DFT results

When p-type carriers in Pt4Ti2HfSb4 [#121] is calculated with r2SCAN + SOC (remark: The undoped crystal's own electrons and holes change the coefficient by 10 μV/K or more up to 10¹⁹ per cm³ at 900 K, and the second set's often at heavier doping and lower temperature too. Those values hang on the gap, and on giving electrons and holes the same relaxation time. HSE06 gives these bands a gap of 1.36 eV), the Seebeck coefficient at 900 K (doping 1e+18 per cm³) is 270 μV/K, the Seebeck coefficient at 900 K (doping 1e+19 per cm³) is 542 μV/K, the Seebeck coefficient at 900 K (doping 1e+20 per cm³) is 367 μV/K and the Seebeck coefficient at 900 K (doping 1e+21 per cm³) is 181 μV/K.
When electrons in Na4P2S6 [C2/m] is calculated with r2SCAN + SOC, the Seebeck coefficient at 900 K (doping 1e+18 per cm³) is -652 μV/K, the Seebeck coefficient at 900 K (doping 1e+19 per cm³) is -454 μV/K, the Seebeck coefficient at 900 K (doping 1e+20 per cm³) is -264 μV/K and the Seebeck coefficient at 900 K (doping 1e+21 per cm³) is -102 μV/K.
We ran HSE06 + SOC on p-type carriers in AlScTeO6 [#163] and found that its Seebeck coefficient at 900 K (doping 1e+18 per cm³) is 883 μV/K, its Seebeck coefficient at 900 K (doping 1e+19 per cm³) is 685 μV/K, its Seebeck coefficient at 900 K (doping 1e+20 per cm³) is 487 μV/K and its Seebeck coefficient at 900 K (doping 1e+21 per cm³) is 290 μV/K.
When p-type carriers in alpha'-Sr2SiO4 is calculated with r2SCAN + SOC, the Seebeck coefficient at 900 K (doping 1e+18 per cm³) is 823 μV/K, the Seebeck coefficient at 900 K (doping 1e+19 per cm³) is 625 μV/K, the Seebeck coefficient at 900 K (doping 1e+20 per cm³) is 427 μV/K and the Seebeck coefficient at 900 K (doping 1e+21 per cm³) is 233 μV/K.
When p-type carriers in AgScC2O6 [#15] is calculated with r2SCAN + SOC (remark: The holes are so heavy that they may hop rather than move in bands, which the calculation assumes), the Seebeck coefficient at 900 K (doping 1e+18 per cm³) is 844 μV/K, the Seebeck coefficient at 900 K (doping 1e+19 per cm³) is 645 μV/K, the Seebeck coefficient at 900 K (doping 1e+20 per cm³) is 447 μV/K and the Seebeck coefficient at 900 K (doping 1e+21 per cm³) is 246 μV/K.
When n-type conduction in MgY2Te4 [#12] is calculated with r2SCAN + SOC (remark: The undoped crystal's own electrons and holes change the coefficient by 10 μV/K or more up to 10¹⁸ per cm³ at 900 K, and the second set's often at heavier doping and lower temperature too. Those values hang on the gap, and on giving electrons and holes the same relaxation time. r2SCAN usually makes a gap too narrow. HSE06 gives these bands a gap of 1.25 eV), the Seebeck coefficient at 900 K (doping 1e+18 per cm³) is -624 μV/K, the Seebeck coefficient at 900 K (doping 1e+19 per cm³) is -526 μV/K, the Seebeck coefficient at 900 K (doping 1e+20 per cm³) is -330 μV/K and the Seebeck coefficient at 900 K (doping 1e+21 per cm³) is -143 μV/K.
When p-type carriers in BiLaBa2O6 [#12] is calculated with r2SCAN + SOC, the Seebeck coefficient at 900 K (doping 1e+18 per cm³) is 868 μV/K, the Seebeck coefficient at 900 K (doping 1e+19 per cm³) is 670 μV/K, the Seebeck coefficient at 900 K (doping 1e+20 per cm³) is 472 μV/K and the Seebeck coefficient at 900 K (doping 1e+21 per cm³) is 277 μV/K.
When n-type conduction in Mo2SeS3 [#187] is calculated with r2SCAN + SOC (remark: The undoped crystal's own electrons and holes change the coefficient by 10 μV/K or more up to 10¹⁹ per cm³ at 900 K, and the second set's often at heavier doping and lower temperature too. Those values hang on the gap, and on giving electrons and holes the same relaxation time. r2SCAN usually makes a gap too narrow), the Seebeck coefficient at 900 K (doping 1e+18 per cm³) is -332 μV/K, the Seebeck coefficient at 900 K (doping 1e+19 per cm³) is -500 μV/K, the Seebeck coefficient at 900 K (doping 1e+20 per cm³) is -318 μV/K and the Seebeck coefficient at 900 K (doping 1e+21 per cm³) is -143 μV/K.
We ran r2SCAN + SOC on p-type carriers in IrAsSe [#29] and found that its Seebeck coefficient at 900 K (doping 1e+18 per cm³) is 779 μV/K, its Seebeck coefficient at 900 K (doping 1e+19 per cm³) is 585 μV/K, its Seebeck coefficient at 900 K (doping 1e+20 per cm³) is 388 μV/K and its Seebeck coefficient at 900 K (doping 1e+21 per cm³) is 200 μV/K.
We ran HSE06 + SOC on n-type conduction in MgPSeS2 [#12] and found that its Seebeck coefficient at 900 K (doping 1e+18 per cm³) is -689 μV/K, its Seebeck coefficient at 900 K (doping 1e+19 per cm³) is -491 μV/K, its Seebeck coefficient at 900 K (doping 1e+20 per cm³) is -296 μV/K and its Seebeck coefficient at 900 K (doping 1e+21 per cm³) is -124 μV/K.
We ran r2SCAN + SOC on n-type conduction in GaBa2GeN [#11] (remark: The undoped crystal's own electrons and holes change the coefficient by 10 μV/K or more up to 10¹⁹ per cm³ at 300 K, up to 10²⁰ at 600 K and up to 10²⁰ at 900 K, and the second set's often at heavier doping and lower temperature too. Those values, of which some even have their sign reversed, hang on the gap, and on giving electrons and holes the same relaxation time. r2SCAN usually makes a gap too narrow. HSE06 gives these bands a gap of 0.37 eV) and found that its Seebeck coefficient at 900 K (doping 1e+18 per cm³) is 54 μV/K, its Seebeck coefficient at 900 K (doping 1e+19 per cm³) is 40 μV/K, its Seebeck coefficient at 900 K (doping 1e+20 per cm³) is -87 μV/K and its Seebeck coefficient at 900 K (doping 1e+21 per cm³) is -85 μV/K.
When n-type conduction in CrBa3O6 [#36] is calculated with r2SCAN + SOC (remark: The undoped crystal's own electrons and holes change the coefficient by 10 μV/K or more up to 10¹⁹ per cm³ at 600 K and up to 10²⁰ at 900 K, and the second set's often at heavier doping and lower temperature too. Those values, of which some even have their sign reversed, hang on the gap, and on giving electrons and holes the same relaxation time. r2SCAN usually makes a gap too narrow. HSE06 gives these bands a gap of 1.86 eV; The electrons are so heavy that they may hop rather than move in bands, which the calculation assumes), the Seebeck coefficient at 900 K (doping 1e+18 per cm³) is 490 μV/K, the Seebeck coefficient at 900 K (doping 1e+19 per cm³) is 391 μV/K, the Seebeck coefficient at 900 K (doping 1e+20 per cm³) is -342 μV/K and the Seebeck coefficient at 900 K (doping 1e+21 per cm³) is -234 μV/K.
We ran HSE06 + SOC on electrons in RbNa2BO3 [Pmmn] and found that its Seebeck coefficient at 900 K (doping 1e+18 per cm³) is -539 μV/K, its Seebeck coefficient at 900 K (doping 1e+19 per cm³) is -342 μV/K and its Seebeck coefficient at 900 K (doping 1e+20 per cm³) is -159 μV/K.
When electrons in SrPO3F [P21/c] is calculated with HSE06 + SOC, the Seebeck coefficient at 900 K (doping 1e+18 per cm³) is -542 μV/K, the Seebeck coefficient at 900 K (doping 1e+19 per cm³) is -346 μV/K and the Seebeck coefficient at 900 K (doping 1e+20 per cm³) is -162 μV/K.
When electrons in SnP3O9 [P312] is calculated with r2SCAN + SOC, the Seebeck coefficient at 900 K (doping 1e+18 per cm³) is -650 μV/K, the Seebeck coefficient at 900 K (doping 1e+19 per cm³) is -452 μV/K, the Seebeck coefficient at 900 K (doping 1e+20 per cm³) is -254 μV/K and the Seebeck coefficient at 900 K (doping 1e+21 per cm³) is -58 μV/K.
We ran HSE06 + SOC on p-type carriers in CuAu-ordered InCuTe2 and found that its Seebeck coefficient at 900 K (doping 1e+18 per cm³) is 150 μV/K, its Seebeck coefficient at 900 K (doping 1e+19 per cm³) is 388 μV/K, its Seebeck coefficient at 900 K (doping 1e+20 per cm³) is 213 μV/K and its Seebeck coefficient at 900 K (doping 1e+21 per cm³) is 84 μV/K.